| crystal | symmetry | case | functional | remark | result | experiment |
|---|---|---|---|---|---|---|
| AlMo6Ti | #200 | -3% axial strain in the [111] direction | PET-OMat-S (machine-learned potential) | - | elastic strain energy 10.50 meV per atom; uniaxial stress (tension positive) -7.035 GPa | - |
| BiSnNi2 | #187 | - | r2SCAN | - | N(E) within ~0.4 eV of EF 0.526 states/eV per atom | - |
| ordered InSe0.25S0.75 | #164 | - | HSE06@PBE | - | calculated direct gap Eg,dir 1.436 eV | - |
| NiAs-type aluminium phosphide | - | ε_biax = +1% in the (0001) plane | LDA | - | calculated E_gap 0.00 eV | unstrained AlP (F-43m): band gap = 2.45 eV (300 K) |
| LuYLa2O6 | #6 | - | SevenNet-0 (machine-learned potential) | without LO-TO splitting | highest Γ-point phonon frequency 520 cm⁻¹ | - |
| MgGeO2 | P4/nmm | - | vdW-DF-cx | doubtful | orientationally averaged effective hole mass (harmonic average) 3.016 m_0 | - |
| ordered HfS1.5Se0.5 | - | nanosheet | PBE | - | CBM depth below vacuum 5.10 eV | - |
| ordered Ta0.5Nb0.5S2 | #164 | - | PBE+D3(BJ) | - | mean atomic volume 18.4 Å^3/atom | - |